Computed values

At the r²SCANh level, AgIrS₂ (space group R3̄m) shows a theoretical band gap in the presence of spin-orbit coupling of 1.73 eV, a crystallographic density D_x of 7.74 g/cm^3 and an energy above the convex hull of competing phases of -30 meV atom⁻¹. According to HSE06 hybrid DFT, Na₂Sn₂Se₃ (space group P2₁/c) has a theoretical bandgap of 1.54 eV. According to r2SCAN meta-GGA, a (100) slab of Sc₃TlB (space group Pm3̄m) has a γ_surf of 1.22 J/m². According to r2SCAN meta-GGA, NpAl3 (space group Pm-3m) has a crystallographic density D_x of 6.80 g/cm^3, an energy above the convex hull of competing phases of 31 meV atom⁻¹, an E_coh per atom of 4.13 eV atom⁻¹ and a D(E_F) of 0.48 per eV per atom. As measured, NpAl3 (Pm-3m) has a density of 6.817 g/cm³ (X-ray density). At the r²SCAN+rVV10 level, In₂AlN₃ (space group Cmc2₁) shows a formation energy per atom of -0.65 eV atom⁻¹. At the the study of a defect (r²SCAN+rVV10, against HSE06's band edges) level, Zn(Ga) in δ-GaSe shows a dopant formation energy at mid-gap of 0.30 eV. According to HSEsol, BiBe₂₆Se₂₇ (space group F4̄3m) has a crystallographic density D_x of 4.57 g/cm^3 and an energy above the convex hull of competing phases of 83 meV atom⁻¹. According to r2SCAN meta-GGA, a (011̄2) slab of K₆PdSi₂ (space group R3̄m) has a γ_surf of 0.19 J/m².